Calculations on the reaction Ru(PhEt)(Et-chd) → Ru(PhEt)* + Et-chd* (Ru(PhEt)(Et-chd) = (1-ethyl-1,4-cyclohexadiene)(ethylbenzene)ruthenium) at a full inhibitor layer of butanal (bound by butanal → C4H7O* + ½ H2; 3.8 per nm²), less one molecule per cell, on clean (0001) surface of ruthenium (1.57 nm² surface unit cell) with rev-vdW-DF2//r2SCAN+rVV10 (remark: not checked against measurements; a spectator ligand has slipped on or left its metal; the inhibitors move aside, over an unknown barrier) yield a ΔE, separated reactants → adsorbed products of -1.01 eV.
Calculations on NH3* → NH2* + H* on Mo(110) precovered with 7.1 NH/nm² (1.12 nm² surface supercell) with rev-vdW-DF2 (remark: not checked against measurements; the layer rearranges into a lower form than its reference; the layer has a lower arrangement that the search missed; the search may have missed a lower arrangement of the layer) yield a reaction energy at infinite separation of the adsorbed species of -0.85 eV.
With rev-vdW-DF2//r2SCAN+rVV10, we obtain for the etch step *RhF3 + *F → RhF4(g) (the Rh is an adatom, and takes F from the terrace) on Rh(111) with 4.0×10¹⁴ F/cm² on its terrace (surface unit cell of 0.99 nm²) (remark: not checked against measurements; its electronic state is in doubt; r2SCAN+rVV10's magnetism here may be an artefact; the open-shell product is less sure) an overall reaction energy to the desorbed products of 3.51 eV, a desorption energy of the gaseous reaction product of 3.66 eV and an energy cost of releasing the gaseous product from its lowest adsorbed form found of 3.80 eV.
With rev-vdW-DF2//r2SCAN+rVV10, we obtain for the reaction [C2H3O2]* + Ru(PhEt)(Et-chd) → [C2H3O2]Ru(PhEt)* + Et-chd (Ru(PhEt)(Et-chd) = (1-ethyl-1,4-cyclohexadiene)(ethylbenzene)ruthenium) at a full inhibitor layer of acetic acid (bound by AcOH + OH* → C2H3O2* + H2O; 3.4 per nm²) on amorphous SiO2 with 4.1 OH per nm² (1.45 nm² cell) (remark: not checked against measurements; one patch of a glass that a learned potential made; the slab has a lower form) a reaction energy including product desorption, relative to the separated reactants of 2.24 eV.
Calculations on the elementary step C2H5* + O* → C2H4* + OH* on Cu(111) with r2SCAN+rVV10//rev-vdW-DF2 (remark: not checked against measurements) yield a reaction energy at infinite separation of the adsorbed species of -0.47 eV.